compound	symmetry	method	result
(201)-oriented V4C3 surface	Cmmm	r²SCAN	surface formation energy 1.8 J/m^2
Zn2Si2AsP3	C2	r²SCAN	cell volume per atom 20 Å^3/atom
(31-2)-oriented HfZr4C4 surface	C2/m	r²SCAN	E_vac − EF 3.4 eV
Ca2SF2	P-3m1	r²SCAN	cell volume per atom 17 Å^3/atom
PbSiTe3	P-31m	r2SCAN+rVV10	B0 26 GPa
(100)-oriented ullmannite-type PdSbS surface	P2_13	r²SCAN	surface formation energy 0.5 J/m^2
SrMo2TeO9	P2_1	r²SCAN	net magnetic moment μ 0.0 Bohr magnetons per atom
Fe2TcGa	I4/mmm	r²SCAN	cell volume per atom 13 Å^3/atom